Computed values

Within r2SCAN+rVV10, C18H24CuN2O12 (P-1) is found to have a closest H–O contact distance of 0.97 Å, a closest N–H contact distance of 1.07 Å, a closest H–C contact distance of 1.08 Å, a closest C–O contact distance of 1.26 Å, a shortest C–C distance of 1.35 Å and a closest Cu–O contact distance of 1.93 Å. Within r²SCAN, hexagonal Al3Hf3Ir2Rh (P-62m) is found to have a closest Rh–Al contact distance of 2.52 Å, a closest Ir–Al contact distance of 2.70 Å and a closest Hf–Ir contact distance of 2.77 Å. Within r²SCAN, tetragonal AlGa6Mg (P4/mmm) is found to have a shortest Ga–Ga distance of 2.44 Å, a closest Ga–Al contact distance of 2.70 Å and a closest Mg–Ga contact distance of 3.10 Å. Within r²SCAN, FeRh4Ga5 (P4/mmm) is found to have a closest Fe–Ga contact distance of 2.57 Å and a closest Rh–Ga contact distance of 2.58 Å.